{"compound": "monoclinic TaNiCa2O6", "space_group": "P2_1/m", "method": "r2SCAN+U", "K_0 [GPa]": 161}
{"compound": "cubic PdTlCl3", "space_group": "Pm-3m", "method": "r²SCAN", "VBM-referenced center of mass of the occupied Cl 3p partial DOS [eV]": -2.88}
{"compound": "NaPdO(AsO4)", "space_group": "C2/c", "method": "r²SCAN", "per-atom electron population of the occupied O(2p) states": 4.9, "O 2p-band center vs. E_F (occupied states) [eV]": -4.19}
{"compound": "NaPbScF6", "space_group": "P-31c", "method": "r2SCAN shifted to the HSE06 gap", "real part of the refractive index at 589 nm with the electric field perpendicular to c": 1.58, "refractive index n in the crystallographic c direction at λ = 589 nm": 1.57}
{"compound": "rhombohedral La3Ba5S8", "space_group": "R-3m", "method": "r2SCAN+rVV10", "volume-normalised absorption cross-section of a small spherical particle in water over 400–700 nm [μm²/μm³]": 5.0, "volume-normalised absorption cross-section of a small spherical particle in water over 700–1350 nm [μm²/μm³]": 32}
{"compound": "cubic CeNaFr2F6", "space_group": "Fm-3m", "method": "r2SCAN+U", "calculated VBM–CBM gap [eV]": 2.4}
{"compound": "triclinic LiHI3", "space_group": "P-1", "method": "r2SCAN+rVV10", "electron effective mass m* [m₀]": 3.90}
{"compound": "orthorhombic InPtBa2", "space_group": "Amm2", "method": "r²SCAN", "mean Bader charge on barium atoms [e]": 1.13, "mean Bader charge on platinum atoms [e]": -1.62, "mean Bader charge on indium atoms [e]": -0.64}
{"compound": "monoclinic LaCa2SrS4", "space_group": "P2/m", "method": "r²SCAN", "EFG tensor eigenvalue V_zz for Sr [×10²¹ V/m²]": -0.81, "Sr quadrupolar asymmetry parameter η_Q": 0.02, "Sr quadrupolar coupling constant C_Q (absolute value) [MHz]": 5.96, "highest nuclear quadrupole resonance frequency of strontium [MHz]": 0.994, "EFG tensor eigenvalue V_zz for La [×10²¹ V/m²]": -1.76, "La quadrupolar asymmetry parameter η_Q": 0.27}
{"compound": "tetragonal SnPd4Sr2Ge3", "space_group": "P-4m2", "method": "r²SCAN", "closest Pd–Ge contact distance [angstrom]": 2.53, "closest Pd–Sn contact distance [angstrom]": 2.67, "closest Sr–Pd contact distance [angstrom]": 3.35}
{"compound": "orthorhombic InZn5La6", "space_group": "Cmmm", "method": "r²SCAN", "per-atom electron population of the occupied La(5d) states": 2.6, "La 5d-band center vs. E_F (occupied states) [eV]": -1.57, "per-atom electron population of the occupied La(4f) states": 0.2, "La 4f-band center vs. E_F (occupied states) [eV]": -0.93, "per-atom electron population of the occupied Zn(3d) states": 9.9, "Zn 3d-band center vs. E_F (occupied states) [eV]": -7.17}
{"compound": "orthorhombic Zn3Cu2Ba", "space_group": "Cmcm", "method": "r²SCAN", "Ba-5d N(E_F) per eV per Ba atom": 1.02, "Cu-3d N(E_F) per eV per Cu atom": 0.088, "Zn-3d N(E_F) per eV per Zn atom": 0.009}